{"formula": "bare NiSi(010), in the setting Pnma, whose b is the shortest axis", "case": "surface Ni atom (bonded to 4 Si, and to Hf of the adsorbate; 0.1 Å below the adsorbate-free surface's top heavy atom) beside intact adsorbed Hf(NMe2)4, coverage 0.44 per nm²", "xc": "PBEsol ΔSCF on r2SCAN+rVV10 geometries", "remark": "its lab check passed, but had no case like this; the thin slab distorts; the surface is metastable, as it has a lower form; partly dissociated, with a bond stretched by over 18%", "core-level Ni 2p3/2 binding-energy shift (relative to the substrate's own line) [eV]": -0.64}